DFT results

Au1 Ca2 [Cmce, #64]
functional: PET-MAD-S 1.6 (machine-learned potential)
remark: doubtful: it relaxed to a cell whose proportions differ from the given one's by over 8%
atomic volume: 33 A^3/atom

Ga1 In4 N5 [I-4m2, #119]
functional: PET-MAD-S 1.6 (machine-learned potential)
atomic volume: 15 A^3/atom